Simulation summary

| formula | system | method | remark | E$_F$ − E$_C$ (undoped host with the same number of electrons in jellium) [eV] |
|---|---|---|---|---|
| InGaZnO$_4$ (space group R3m) doped with 1.4×10²¹ cm⁻³ Ge on 11.1% of the Ga sites | gallium and zinc occupying different crystal layers, neutral dopant superlattice, r2SCAN cell parameters of the undoped host, SOC excluded | TASK on r2SCAN geometries | not checked against measurements | 1.262 |